DFT results

| crystal | case | functional | remark | thermodynamic charge-state transition energy (+1/-1) from the valence band top of Si<sub>0.75</sub>Ge<sub>0.25</sub> [eV] |
|---|---|---|---|---|
| Si dangling bond (backed by two O and one Si) with added S near the interface of SiO2 on Si0.75Ge0.25(110) strained to Si | within non-crystalline SiO<sub>2</sub>, 1.4 Å from interface no. 1 | HISS | one site in one model; a lower structure may be missing; the passivant also bonds to other atoms; the same calculation in HSE06 missed its lab check | 0.05 |